Si₂₇C₁₈O₄₅H₅₄ model of porous organosilicate glass (SiCOH) with two methyls for every three silicon atoms, reaction Si-CH3 + CH3OH → Si-OCH3 + CH4 of one molecule with one Si-CH3 bond, attack on Si bonded to 3 O and 1 C, cleaving one 1.85 Å bond to C that carries 3 H and 1 Si, at 111°, 111° and 112° to that bond, site chosen for low product energy | r2SCAN on r2SCAN+rVV10 geometries (remark: barely checked against measurements; the glass is a bond-switching model; probably about 0.2 eV too low, to judge by coupled cluster on molecules) | TS energy (relative to the isolated molecule and bare glass): 2.06 eV | activation barrier ΔE‡ referenced to the molecule's most stable precursor state at the bond: 2.30 eV
otherwise clean GaN(11-20), reaction NH3(g) + H* → NH2* + H2(g) (exchange with a surface group; the molecule's H atom bonds to the surface group's H atom, and the rest of the molecule stays on the surface) at a surface Ga atom, 1.14 nm² cell | r2SCAN+rVV10 (remark: not checked against measurements; a higher saddle may lie on the way; the barrier may be largely the molecule's release from another site; the saddle covers only a later part of the step; the saddle covers only part of the step) | reverse reaction barrier relative to the adsorbed product state: 0.04 eV
gaseous Se(tBu)2, name: bis(tert-butyl)selenium | CCSD(T)//ωB97X-D3(BJ) (remark: not checked against measurements; the ion is at best metastable) | adiabatic EA (anion relaxes to weakly associated fragments): -0.23 eV | vertical photodetachment energy of the anion (loosely associated fragments): 2.16 eV
amorphous In-Zn oxide (In:Zn = 2:1), O atom (bonded to 3 In; to 2 In and 1 Zn without the defect; 2.02 Å from the defect) at interstitial H (charge +1; as a hydroxyl; nearest metals In at 2.6 Å, Zn at 2.6 Å, In at 2.7 Å, In at 2.7 Å and In at 3.0 Å) | r²SCAN (remark: such values missed their lab check; a learned potential made the glass; includes a lasting rearrangement of the glass) | electric quadrupole coupling constant C_Q of the O-17 nucleus: 3.51 MHz | electric-field-gradient (EFG) asymmetry η: 0.88
NH2 adsorbed on Ru(0001) precovered with 11.8 F per nm², 1.02 nm² cell | optB88-vdW//rev-vdW-DF2 (remark: the same calculation in rev-vdW-DF2 missed its lab check on clean surfaces) | formation energy relative to NH₃(g) and H₂(g): -0.38 eV | shift in adsorption energy vs. the clean surface (positive if weaker): 0.36 eV
amorphous Hf2Si2O5N2, one Ar atom, at one cell's lowest site, centred 2.68 Å from the nearest atom of the undisturbed glass, closest contact Ar to O 2.84 Å, at rest | r2SCAN+rVV10 (remark: a learned potential made the glass) | Bader charge on Ar: -0.01 e | maximum atomic displacement of the glass: 0.18 Å | host strain energy: 0.07 eV
monoclinic HfO2 [P21/c], Mg on Hf's site next to Nb on Hf's site, in its lowest form at each charge | HSE (remark: the pair may not be bound; the supercell may bias an open shell's anisotropy; not checked against measurements) | gradient of formation energy against tensile biaxial strain, (001) plane, charge -3, p-type limit (EF at VBM): -131 meV/% | slope of defect formation energy vs. tensile strain, uniaxial stress along [100], charge -3, Fermi level at the valence band edge: -138 meV/%
fluorinated α-Al2O3(0001), with 15.3 F per nm², ligand transfer F* + TiCl4 → Cl* + TiFCl3, which hands Cl to a top Al atom (originally bonded to 3 O and 3 F; already with 2 Cl in place of as many F), 1.37 nm² cell | r2SCAN+rVV10 (remark: not checked against measurements; a state may be metastable) | reaction energy with the surface in its lowest-energy configuration found, separated reactants to separated products: 1.22 eV
SiGe (F-43m) with 6.25% of the Si atoms replaced by V (1.5×10²¹ cm⁻³), ordered alloy, neutral dopants in a periodic supercell, undoped r2SCAN lattice parameters, without SOC | r²SCAN (remark: not checked against measurements) | Fermi level position below the VBM in a rigid-band model of the undoped host with the same number of holes: 0.451 eV | rigid-band DOS at EF of the host at the same p-type carrier concentration: 5.5e+21 per eV per cm³
aqueous [Zr(HPO4)2(OH)(H2O)2]⁻, pentagonal bipyramidal, singlet, ligand bound by 4 phosphoryl O, protonated at phosphoryl O ×2; ligand, in any protonation state: phosphate | B3LYP-D4/C-PCM with no outer waters | shortest interatomic distance from Zr to the ligand's phosphoryl O: 2.172 Å | maximum Zr–O_phosphoryl distance: 2.199 Å | Zr–OH bond length: 1.969 Å | shortest Zr–Ow bond distance: 2.269 Å | longest Zr–O(aqua) distance: 2.346 Å
bare Ni(111) substrate, ordered monolayer of the phosphonic acid C18H39O3P (R-PO(OH)2 → RPO3H* + ½ H2, R = octadecyl), 3.85 molecules/nm², 1 per cell | optB88-vdW on rev-vdW-DF2 geometries (remark: not checked against measurements; noisy by about 0.05 eV) | work function of the bare surface: 5.39 eV
H-passivated Ge(111), reaction GeH3SiH3(g) + H* → GeH3* + SiH4(g) (exchange with a surface group; the molecule's Ge atom gives one of its own H atoms to the leaving group, and takes the surface's) at a surface Ge atom, 1.25 nm² surface cell | r2SCAN+rVV10 | R(Ge-Ge) in the transition-state geometry, new bond: 4.42 Å | d(Ge–H) at the TS (bond formed): 3.03 Å | d(H–Si) at the TS (bond formed): 2.38 Å | transition-state interatomic distance of the Ge–Si bond broken in the reaction: 2.55 Å | transition-state interatomic distance of the Ge–H bond broken in the reaction, smaller of two values: 1.54 Å | transition-state interatomic distance of the Ge–H bond broken in the reaction, larger of two values: 1.54 Å
B_Ga–Sc_Ga defect pair at the (21-30) 180° domain wall in wurtzite GaN, IDB* structure, kink-kink separation 2.5 cells, kink-mediated wall motion using the existing kinks, charge q = 0, defect at (0.333, 0.667, 0) + (-0.667, -0.333, 0) in nonpolar-parent fractional coordinates, areal density 1/(87 Å²) on the wall | r2SCAN on r2SCAN+rVV10 geometries (remark: not checked against measurements) | ΔE_barrier for the DW to pass the defect, overall, easier direction: 1.471 eV | largest overall uphill energy for the domain wall to get past the defect, harder of the two directions: 1.471 eV | pristine-wall migration barrier for the same area of wall: 1.135 eV
α-quartz SiO₂, P–P complex (P_Si–P_Si), total magnetic moment 0 μB for q = +2 and 1 μB for q = +1 | HISS (remark: one charge is never the lowest (negative U); the pair isn't bound at some charges; one vibration describes it poorly; from an extrapolated curve; such values missed their lab check) | electron–phonon coupling strength (Huang–Rhys factor) in charge state +1, from the geometry of charge state +2: 110
amorphous gallium-zinc oxide (5:1 Ga:Zn), Ga atom (bonded to 4 O at 1.80 to 1.89 Å) (the 3rd highest in coupling of 3 such), pristine structure from quench run 7 | HSE06 on r2SCAN geometries (remark: such values missed their lab check; a learned potential made the glass) | ⁷¹Ga NMR quadrupolar coupling parameter C_Q: -17.2 MHz
gas-phase ion-pair formation e⁻ + BCl2(dmae) → BCl2⁻ + dmae⁺ (rearranged) + e⁻, dmae: 2-dimethylaminoethoxo | CCSD(T)//ωB97X-D3(BJ) (remark: not checked against measurements) | 0 K thermochemical limit for the reaction: 9.68 eV
amorphous indium-zinc oxide (1:2 In:Zn), O atom (neighbours Zn at 1.99 Å (which has 5 O), Zn at 2.05 Å (4 O), In at 2.06 Å (4 O), Zn at 2.07 Å (5 O); 2.98 Å from the defect) at an O vacancy holding one H (charge +1; as H on metal; the missing O was bonded to 2 In and 2 Zn; nearest metals Zn at 1.9 Å, In at 2.3 Å, Zn at 2.6 Å, In at 2.7 Å and Zn at 3.1 Å) | LAK on r2SCAN geometries (remark: such values missed their lab check; a learned potential made the glass) | electric quadrupole coupling constant C_Q of the O-17 nucleus: -3.31 MHz | electric-field-gradient (EFG) asymmetry η: 0.45
solid V(S2CNEt2)3, 4 formula units per primitive cell of the P21/c molecular crystal | rev-vdW-DF2 | density ρ: 1.450 g/cm^3 | length of the unique-axis lattice vector: 10.145 Å
a-InGaZnO (In:Ga:Zn = 2:1:1), O atom (bonded to 3 In and 1 Ga; 2.65 Å from the defect) at an O vacancy holding two H (charge +2; as one H on metal and a hydroxyl; the missing O was bonded to 1 In, 2 Ga and 1 Zn; nearest metals Ga at 1.7 Å, Zn at 2.0 Å, In at 2.2 Å, Ga at 2.9 Å and In at 3.8 Å) | r²SCAN (remark: not checked against measurements; a learned potential made the glass; without the cell's charged background, about 0.2 eV higher per unit of positive charge; with the core hole its sign may differ) | initial-state ΔBE(O 1s) vs. the O mean in the defect-free film: 1.15 eV | initial-state oxygen 1s core-electron binding energy minus that of the same atom without the defect: 0.07 eV
Zn₂SnO₄ (P₄₁₂₂) with 12.5% of the Zn sites occupied by Ti (3.1×10²¹ cm⁻³), ordered array of neutral impurities, 6 nearest-neighbor O, pure host's r2SCAN lattice, spin-orbit coupling neglected | LAK on r2SCAN geometries (remark: not checked against measurements; dopant states pin the Fermi level, so the carrier count is an estimate; the valence band edge is ill-defined) | Ē(third-lowest majority-spin Ti d level, CB) − E_VBM: 4.30 eV | bottom of the third-lowest majority-spin Ti d level in the conduction band (above the valence band edge): 3.95 eV | top of the third-lowest majority-spin Ti d level in the conduction band (above the valence band edge): 4.60 eV | third-lowest majority-spin Ti-d level occupancy in the conduction band: 1 % | share on Ti of the third-lowest majority-spin Ti d level in the conduction band: 78 %
addition of H₄SiO₄ to [WO₃(H₃SiO₄)]⁻ in water to give [WO₂(H₃SiO₄)₂(OH)]⁻, ligand, in any protonation state: silicate | ωB97M-V/SMD//B3LYP-D4 with no outer waters (remark: not checked against measurements, and ωB97M-V/SMD's mean absolute error on binding constants is 9.3 log units) | log K value for the reaction at 25 °C: -0.2 | standard reaction Gibbs energy at 25 °C: 1.3 kJ mol⁻¹
cobalt substituted for silicon at the (114)[1-10] symmetrical tilt grain boundary in C11b-structured MoSi₂, one segregated atom for every 0.81 nm² of boundary | GGA-PBEsol (remark: not checked against measurements) | min E_seg vs. substitutional solute in bulk MoSi₂ (E_seg < 0: segregation favored): -3.15 eV
CoF₂ surface with (110) orientation, reaction Co* + 2 F* + Al(CH3)3(g) → Co vacancy + CoF(CH3)(g) + AlF(CH3)2(g) at a top Co atom (originally bonded to 5 F), 1.25 nm² surface cell | rev-vdW-DF2//r2SCAN+rVV10 (remark: r2SCAN+rVV10 missed its lab check on which materials etch; its electronic state is in doubt) | overall energy of reaction per atom etched: 2.56 eV
hexagonal La₂O₃ [P-3m1, trigonal], N–Zr complex (N_O–Zr_La), charge -2, at a 6-fold site of O, Cs symmetry, local vibrational mode: the only one, mainly a stretch of Zr-N | RPBE at r2SCAN's lattice (remark: its lab check passed, but had no case like this) | harmonic frequency ω: 579 cm⁻¹
aqueous reaction of the HF₂⁻ ion with GeF₃-NHGe(OH)₃ (a model cluster for the oxidised surface of germanium nitride) that breaks the Ge–N bond, 3 additional explicit water molecules, 1 M etchant, associative mechanism | PBE0-D3(BJ)/SMD//B3LYP-D4 (remark: this method missed its lab check) | Gibbs free energy of activation ΔG‡ at 25 °C for the greatest climb from the reactants or any previously reached minimum: 48.1 kJ mol⁻¹ | log10 of the per-bond transition state theory rate in s⁻¹ at 25 °C in 1 M etchant: 4.4
Ga₃AlP₄ [P-43m, cubic], substitutional Sb impurity at the P site (Sb_P), ordered alloy | r²SCAN | Q_Bader(Sb), q = 0: -0.81 e
Hf₀.₂₅Zr₀.₇₅O₂ in the tetragonal P42/nmc phase with 3.12% titanium substitution on the cation sublattice, zero pressure, one Zr₂₄Hf₇TiO₆₄ SQS | HSE06 on r2SCAN+rVV10 geometries (remark: the same calculation in r2SCAN+rVV10 missed its lab check) | energy referenced to the polar Pca21 structure: 34.5 meV per formula unit
amorphous gallium-zinc oxide (2:1 Ga:Zn), O atom (bonded to 1 Ga and 2 Zn; 2.82 Å from the defect) (the higher in coupling of 2 such) at an O vacancy holding two H (charge 0; as two H on metals; the missing O was bonded to 2 Ga and 1 Zn; nearest metals Ga at 2.0 Å, Zn at 2.0 Å, Ga at 2.3 Å, Ga at 3.2 Å and Ga at 3.2 Å) | LAK on r2SCAN geometries (remark: such values missed their lab check; a learned potential made the glass) | electric quadrupole coupling constant C_Q of the O-17 nucleus: 5.10 MHz
S-site-doped 2H-MoS₂ (P63/mmc) with an atomic ratio N/(S + N) of 2.08% (7.7×10²⁰ cm⁻³), bulk layered material, ordered neutral dopants, lattice constants fixed at pristine r2SCAN+rVV10 values, SOC neglected | r2SCAN on r2SCAN+rVV10 geometries (remark: the same calculation in HSE06 missed its lab check) | rigid-band optical mass of the undoped host at the same hole density: 0.858 m_0 | unscreened plasma frequency ħω_p (rigid-band model of the undoped host, same hole density): 1.11 eV
inward diffusion of P at the Rh(100) surface, 1.7 P atoms/nm², from its most stable site on the surface to that 2.15 to 4.3 Å deep | RPBE on rescaled rev-vdW-DF2 geometries (remark: not checked against measurements; the saddle leads to a state with a displaced host atom) | Ea (overall, without ZPE): 3.08 eV
TiSi₂O₆ (amorphous), one CH4 molecule, min.-energy site, 1 cell, d(center–nearest atom) = 3.01 Å in pristine glass, min. contact d(H···O) = 2.42 Å | r2SCAN on r2SCAN+rVV10 geometries (remark: not checked against measurements; a learned potential made the glass) | incorporation energy relative to the isolated gas species (negative if bound): -0.05 eV
CoSi [P2₁3, cubic], unsupported (110) film with a thickness of 1.86 nm, made, 36 layers of atoms, both sides ending in Si and cut 0.58 Å out from the next Co/Si plane | RPBE on rescaled r2SCAN geometries (remark: not checked against measurements) | excess energy with respect to bulk at 0 K: 0.133 eV atom⁻¹ | (E − E_bulk)/A at 0 K (A the nominal surface area): 1.83 J/m²